First-principles data

SiCl-covered Si-terminated tetragonal MoSi2(112), A = 1.24 nm² by rev-vdW-DF2 (remark: the surface itself rearranges) -> surface work function at 3.2 adsorbates/nm² 5.15 eV, q_Bader per adsorbate (average, 3.2 nm⁻²) -0.05 e, surface work function at 8.1 adsorbates/nm² 5.71 eV, q_Bader per adsorbate (average, 8.1 nm⁻²) -0.03 e
pristine Ir(100) surface, cell area 1.18 nm² by r²SCAN+rVV10 -> electron work function 5.73 eV
Ta (Im-3m), free-standing 1.82 nm thick (100) film, 11 atomic layers by RPBE on rescaled r²SCAN geometries (remark: this method missed its lab check on elements' work functions) -> Φ 3.64 eV
(010) surface of NiSi (indexed in Pnma with b as the shortest axis), initially clean, following adsorption of 14.2 bromine atoms per nm², cell area 1.13 nm² by r²SCAN+rVV10 (remark: a rebuilt layer, which a real surface needn't reach; the starting surface has a lower form) -> electron work function 5.74 eV, Φ(modified) − Φ(unmodified) 0.96 eV